First-principles data

r²SCAN+rVV10 predicts that a surface N atom (bonded to 2 H and 2 Si; donating 2 H bonds to N; 1.4 Å below the adsorbate-free surface's top heavy atom) beside the adsorbed product of the step N-TaCl4* + NH3 → N-TaCl3(NH2)* + HCl (earlier: TaCl5 binds at N-H and loses Cl as HCl) on NH<sub>2</sub>/NH-terminated β-Si<sub>3</sub>N<sub>4</sub>(0001) with 6.0 NH<sub>2</sub> nm⁻² and 6.0 NH nm⁻² (coverage 0.67 per nm²) (remark: the product may have lower forms) has a smallest bonded N–H distance of 1.05 Å, a largest bond length d(N–H) of 1.06 Å, a smallest bonded N–Si distance of 1.80 Å, a largest bond length d(N–Si) of 1.82 Å and a shortest H···acceptor distance for H-bonds donated to N of 1.75 Å.